First-principles data

monoclinic TaO2 (tantalum dioxide) (P2_1/c, monoclinic), (001) facet, 5.1 Å film | MACE-MPA-0 (machine-learned potential) | surface energy σ 0.94 J m⁻²
W2Mo (Cmcm), (001) surface, 6.7 Å film | LDA (VWN) (remark: doubtful: it includes the strain energy of another functional's geometry) | surface energy σ 3.60 J m⁻²
tetragonal Cu2Al (I4_1/amd, tetragonal), (001) facet, 22.2 Å film | HISS (remark: doubtful: it includes the strain energy of another functional's geometry) | surface energy σ 1.52 J m⁻²
orthorhombic Rh5CuAl6 (Immm, orthorhombic), (001) facet, 6.4 Å film | r²SCAN | surface energy σ 1.75 J m⁻²
monoclinic Ca3Ir2B (C2/c, monoclinic), (100) facet, 4.5 Å film | PBEsol | surface energy σ 1.01 J m⁻²
orthorhombic copper germanium selenide (Imm2, orthorhombic), (010) facet, 11.7 Å film | PBEsol | surface energy σ 0.35 J m⁻²
RhPd5 (Cmmm), (010) surface, 17.4 Å film | PET-OMAD-S (machine-learned potential) | surface energy σ 1.72 J m⁻²
trigonal YScCu2Ga2 (P-3m1, trigonal), (11-20) facet, 4.2 Å film | HSE12 (remark: doubtful: it includes the strain energy of another functional's geometry) | surface energy σ 1.53 J m⁻²
orthorhombic Pd3NiZn2 (Cmmm, orthorhombic), (010) facet, 19.0 Å film | r²SCAN (remark: doubtful) | surface energy σ 1.49 J m⁻²
tetragonal Ag2Cu7 (I4/mmm, tetragonal), (110) facet, 7.7 Å film | SevenNet-0 (machine-learned potential) | surface energy σ 1.21 J m⁻²
VNbO4 (I41/a), (001) surface, 10.1 Å film | WC (remark: doubtful: it includes the strain energy of another functional's geometry) | surface energy σ 0.43 J m⁻²
BaNiSn (P213), (110) surface, 9.7 Å film | SG4 (remark: doubtful: it includes the strain energy of another functional's geometry) | surface energy σ 0.79 J m⁻²
tetragonal Sc3InN4 (I4/mmm, tetragonal), (100) facet, 4.5 Å film | r²SCAN | surface energy σ 1.18 J m⁻²
MgPd2Ga (Fm-3m), (110) surface, 4.4 Å film | CHGNet 0.3.0 (machine-learned potential) | surface energy σ 0.43 J m⁻²
tetragonal ScAgAs2 (P4/nmm, tetragonal), (100) facet, 9.6 Å film | LDA (remark: doubtful: it includes the strain energy of another functional's geometry) | surface energy σ 1.30 J m⁻²
trigonal Hf2VCN2 (P3m1, trigonal), (11-20) facet, 4.7 Å film | r²SCAN | surface energy σ 3.14 J m⁻²
rhombohedral Ga2AlBAs4 (R3m, rhombohedral), (11-20) facet, 9.6 Å film | r²SCAN+D4 | surface energy σ 0.72 J m⁻²
orthorhombic InBi (indium bismuthide) (Pmmn, orthorhombic), (010) facet, 8.5 Å film | LDA (remark: doubtful: it includes the strain energy of another functional's geometry) | surface energy σ 0.60 J m⁻²
Sr6SiSn2 (P-62m), (10-10) surface, 7.5 Å film | PET-MAD-S 1.6 (machine-learned potential) | surface energy σ 0.67 J m⁻²
PuRu (Pm-3m), (110) surface, 7.0 Å film | PET-OMat-S (machine-learned potential) | surface energy σ 1.00 J m⁻²
anatase titanium dioxide, (101) facet, 7.0 Å film | SevenNet-l3i5+D3(BJ) (machine-learned potential) | surface energy σ 0.75 J m⁻²; vs experimental value: TiO2 (anatase, I41/amd): mean surface energy = 0.7 J/m²
rhombohedral BaOsF6 (R-3m, rhombohedral), (11-20) facet, 7.5 Å film | PBEsol | surface energy σ 0.20 J m⁻²
Cu3Au-type PtCu3, (311) facet, 5.5 Å film | PBEsol | surface energy σ 2.10 J m⁻²
Sr2IrAuIn4 (Amm2), (010) surface, 9.0 Å film | LDA (remark: doubtful: it includes the strain energy of another functional's geometry) | surface energy σ 1.17 J m⁻²
tetragonal ReGaSi (P4/nmm, tetragonal), (110) facet, 6.7 Å film | r²SCAN | surface energy σ 2.11 J m⁻²
monoclinic Mg2Ir3Zn6 (C2/m, monoclinic), (100) facet, 8.6 Å film | PBEsol | surface energy σ 1.57 J m⁻²
ZrPdNiSn (F-43m), (110) surface, 4.5 Å film | r²SCAN | surface energy σ 1.41 J m⁻²
tetragonal ScFe4Si2 (P4_2/mnm, tetragonal), (001) facet, 7.4 Å film | HISS (remark: doubtful: it includes the strain energy of another functional's geometry) | surface energy σ 1.52 J m⁻²
rhombohedral SrNiAl2 (R-3m, rhombohedral), (11-20) facet, 6.3 Å film | PBEsol | surface energy σ 1.19 J m⁻²
monoclinic Zr2In (C2/m, monoclinic), (001) facet, 13.8 Å film | PET-MAD-S 1.6 (machine-learned potential) | surface energy σ 1.57 J m⁻²
rhombohedral BaPt3 (R-3m, rhombohedral), (10-10) facet, 6.6 Å film | LDA (remark: doubtful: it includes the strain energy of another functional's geometry) | surface energy σ 1.89 J m⁻²
Nb4AgSnC2 (P-6m2), (11-20) surface, 6.3 Å film | r²SCAN+D3(BJ) | surface energy σ 2.49 J m⁻²